Computed values

Formula, Space group, Case, Method, Result
Chevrel phase Mo6InSe8, R-3, -, r²SCAN, volume 21.7 Å³/atom
triclinic VMg7Li8Rb8O16, P1, -, r²SCAN, formation energy -2.06 eV/atom
trigonal InSiS3, P-31m, -, r²SCAN, net magnetic moment 0.00 μB/atom
BaHf(BO3)2, R-3c, "ion: Li, by: interstitial, directions: 1", "r2SCAN (on a learned potential's structures, which DFT didn't relax again where its forces were small, with any size correction from that potential's own relaxations)", migration barrier for interstitial Li along the easiest path 0.47 eV